Computed values

formula & space group & system & functional & remark & result \\
\hline
Si–Si bond rupture in aqueous medium with HF as the etching species (silicon represented by the cluster Si(OH)₂F–SiH₃) & - & 3 added explicit waters, c(etchant) = 1 mol/L, along the associative path & LC-ωPBE-D3(BJ)/SMD//B3LYP-D4 & this method missed its lab check & Gibbs energy barrier at 25 °C (largest rise from the reactants or any minimum reached first) 101.8 kJ/mol; log10 of the Eyring rate per bond in s⁻¹ (25 °C, 1 mol/L of etchant) -5.0 \\
amorphous InGaZnO4 & - & Ga atom (with a share of the trapped electrons; neighbours O at 1.96, 2.04, 2.10 and 2.20 Å; nearest metal In at 2.74 Å; 3.24 Å from the defect) at interstitial H (charge -1; as a hydroxyl; nearest metals Ga at 2.5 Å, Ga at 2.7 Å, In at 2.8 Å, Ga at 3.2 Å and Zn at 3.2 Å) & HSE06 ΔSCF on r2SCAN geometries & not checked against measurements; a learned potential made the glass; it may ionize in a larger cell; metals trap two of the electrons, and in HSE06 such forms are almost never as stable as charge +1; includes a lasting rearrangement of the glass; without the cell's charged background, about 0.2 eV higher per unit of positive charge & core-level Ga 2p binding-energy shift (relative to its element's mean in the defect-free film) -0.60 eV \\
aqueous conversion of [Ge(C6H6O7)(OH)2(H2O)] (trigonal bipyramidal, singlet, ligand bound by 1 alcohol O and 1 carboxyl O, protonated at carboxyl O ×2) to [Ge(C6H7O7)(OH)3] (tetrahedral, singlet, ligand bound by 1 alcohol O, protonated at carboxyl O ×3) & - & balanced by liquid water; ligand, in any protonation state: citrate & LC-ωPBE-D3(BJ)/SMD//B3LYP-D4 with no outer waters & not checked against measurements & standard Gibbs energy change at 25 °C 4.8 kJ/mol \\
MgO(100), starting from the clean surface, with 11.4 O per nm² each exchanged for 2 F & - & surface unit cell of 1.41 nm² & r2SCAN+rVV10 & a rebuilt layer, which a real surface needn't reach; the slab may be too thin & number of broken back bonds in the cell 12 \\
Al₂O₃ on InGaZn₄O₇ (both amorphous) & - & added N atom (bonded to 1 H at 1.00 Å, 1 Ga at 1.88 Å, 1 Al at 1.90 Å and 1 Zn at 1.95 Å; 0.4 Å into the amorphous Al2O3 from the interface) at an O vacancy with added NH (charge 0; at the interface) in a stack & r2SCAN ΔSCF on HSE06 geometries & atoms' shifts narrowly missed their lab check; one small model of the interface; includes a wider rearrangement of the stack; atoms move off their sites & core-level N 1s binding energy (from the valence band maximum of amorphous InGaZn4O7, calibrated to one measured line) 395.69 eV \\
RuCp2 adsorbed on amorphous Si3N4 with 4.3 NH2 and 4.3 NH per nm² & - & not dissociated, surface concentration 0.86E14 cm-2 & r2SCAN+rVV10 & not checked against measurements; one small patch, and a learned potential made the glass; the surface is metastable, as it has a lower form & adsorption energy (negative if bound) -0.79 eV \\
a free-standing (111) film of 5 cation layers cut from polar orthorhombic (Pca21) Hf0.5Zr0.5O2 & - & polar axis c, Hf and Zr in alternate planes, with 1 H2O taken up on each face per 45 Å² cell & r2SCAN on r2SCAN+rVV10 geometries & not checked against measurements; sensitive to the arrangement of H & vacuum level at the polarization's positive face minus that at its negative face -1.74 eV \\
4H-SiC & - & Cᵢ-Fᵢ complex, 4H polytype, charge -2, spin 1/2, about Cs symmetry, nucleus: Si with 4 C at 1.80 to 1.93 Å and 1 F at 1.91 Å, 1.8 Å from the atom with the most spin, mean of 2 alike & DD-PBE0 on HSE06 geometries & - & net spin on the atom (in its Voronoi cell) 0.033 electrons \\
non-crystalline In–Ga–Zn oxide with [In]:[Ga]:[Zn] = 5:1:3 & - & O atom (bonded to 3 In and 1 Zn; 3.92 Å from the defect) at interstitial H (charge +1; as a hydroxyl; nearest metals Zn at 2.4 Å, In at 2.5 Å, In at 2.8 Å, In at 3.0 Å and In at 3.1 Å) & HSE06 on r2SCAN geometries & such values missed their lab check; a learned potential made the glass & quadrupole coupling C_Q of ¹⁷O -2.83 MHz \\
a free-standing (010) film of 8 cation layers cut from polar orthorhombic (Pca21) HfO2 & - & polar axis c, bare & r2SCAN+rVV10 & not checked against measurements & surface stress along the cell's 5.04 Å edge (positive if tensile) -2.20 N/m; surface stress perpendicular to the cell's 5.04 Å edge (positive if tensile) 1.18 N/m; magnitude of the shear surface stress along the cell's 5.04 Å edge 0.01 N/m \\
gas-phase reaction CH3CH2OH → C2H4 + H2O & - & - & ωB97M(2)//PBE0-D3(BJ) & the same calculation in ωB97M-V missed its lab check on main-group barriers & activation enthalpy at 298 K (one step) 272.6 kJ/mol \\
ZnO & - & Li_Zn-N_O complex, charge -1, C3v symmetry, local vibrational mode: the 2nd highest of 4, 2-fold degenerate, in a phonon gap & DFT-r2SCAN & its lab check passed, but had no case like this & harmonic wavenumber 339 cm-1; harmonic wavenumber (¹⁵N in place of ¹⁴N at the defect's N) 339 cm-1; harmonic wavenumber (⁶Li in place of ⁷Li at the defect's Li) 343 cm-1 \\
decomposition of chemisorbed or physisorbed CH₃NHCH₂ to surface-bound CH₃NHCH and H on Al/Co-terminated CoAl(110) & - & - & rev-vdW-DF2 & not checked against measurements & reaction energy (each species adsorbed separately) -0.35 eV \\
O vacancy with added N near the interface of monoclinic HfO2(001) on amorphous SiO2 & - & distance to interface 1 = 0.2 Å, in m-HfO₂ & DFT-r2SCAN & one site in one model; shallow levels aren't counted; includes a wider rearrangement of the stack & stable charge with the Fermi level at the VBM of monoclinic HfO2 3 e; stable charge with the Fermi level at the CBM of monoclinic HfO2 -1 e \\
MoSi2 & I4/mmm & C11b structure, in hydrostatic tension & DFT-PBEsol & not checked against measurements & ideal hydrostatic tensile strength (first peak of the true stress) 33.5 GPa; engineering mean linear strain at the peak stress 12 % \\
wurtzite ZnO alloyed with Na and Sc at 4.17% and 4.17% of the cation sites, respectively & - & zero external stress, random alloy modelled by one Zn₄₄Na₂Sc₂O₄₈ SQS & DFT (LDA) & not checked against measurements & lattice constant a 3.212 Å; lattice constant c 5.157 Å \\
gaseous MoCl3(OEt) & - & name: trichloro(ethoxo)molybdenum & r2SCAN-D4//ωB97X-D3(BJ) & not checked against measurements & vertical ionization energy 7.99 eV; adiabatic ionization energy 7.73 eV; vertical electron affinity 1.14 eV; adiabatic electron affinity 2.14 eV; anion vertical detachment energy 2.90 eV \\
gas-phase dissociation dmap → CH2NMe2 + MeCHO & - & parent molecule: 1-dimethylamino-2-propoxyl radical & ωB97M-V//ωB97X-D3(BJ) & not checked against measurements & bond dissociation energy at 0 K -0.03 eV \\
gas-phase reaction GaH2(iPr) → GaH + C3H8 & - & - & PBE0-D3(BJ) & not checked against measurements & activation enthalpy at 298 K (one step) 208.1 kJ/mol; activation entropy at 298 K and 1 bar (one step) -9 J/(mol K) \\
interstitial O solute at the asymmetric 53° boundary with planes (12 -10 -2 3) and (-4 -6 10 13) in hcp Ru & - & site ranked 100 of 161 by stability with a machine-learned interatomic potential (1 = most stable), 0.77 solute atoms/nm² & DFT-r2SCAN & not checked against measurements & segregation energy from its most stable site in bulk Ru (negative if bound) -0.75 eV \\
gas-phase reaction Mo((CH3)3CN)2(N(CH3)2)2 → Mo((CH3)3CN)2(CH3NCH2) + HN(CH3)2 & - & - & optB88-vdW//PBE0-D3(BJ) & not checked against measurements & reaction enthalpy at 298 K 218.7 kJ/mol \\
RhO(CH₂CHCHCH₂)(a) → RhO(a) + CH₂CHCHCH₂(a) on the rhodium (211) surface & - & - & harmonic transition-state theory on optB88-vdW//rev-vdW-DF2 & the same calculation in rev-vdW-DF2 missed its lab check on barriers & log10 of the forward rate constant in s⁻¹ (200 °C) 9.7; log10 of the forward rate constant in s⁻¹ (300 °C) 10.4; log10 of the forward rate constant in s⁻¹ (400 °C) 10.8; log10 of the backward rate constant in s⁻¹ (300 °C, per site at unit coverages) 5.8 \\
a Ge dangling bond (backed by two Ge and one O) near the interface of Al2O3 on Ge(001) & - & 0.9 Å into the Ge from interface 1, the upper (001) face of Ge against Al2O3, total charge +1, reaction: Ge-H + H in a bond of the channel → bare Ge + H2 & DFT-r2SCAN & one path at one site in one model; not checked against measurements & forward barrier 0.90 eV \\
single substitutional I impurity in the surface plane of Cu(100) & - & off-site relaxation of I & rev-vdW-DF2 & this method missed its lab check on pure metals; metastable, as the impurity lies lower away from the site & substitution energy (I taken from gaseous HI minus ½ H2, Cu returned to solid Cu) -1.43 eV; segregation energy (from the like site 5.4 Å deep, negative if this site is favored) -3.65 eV \\